2H-MoTe2 (P6_3/mmc), bismuth at the molybdenum position
functional: DD-RSH-CAM
closest bismuth–tellurium distance, charge state +1: 2.92 angstrom
Bi dopant offset from the lattice site at q = +1: 0.14 angstrom
closest bismuth–tellurium distance, charge state 0: 2.95 angstrom
Bi dopant offset from the lattice site at q = 0: 0.08 angstrom
closest bismuth–tellurium distance, charge state -1: 2.93 angstrom
Bi dopant offset from the lattice site at q = -1: 0.30 angstrom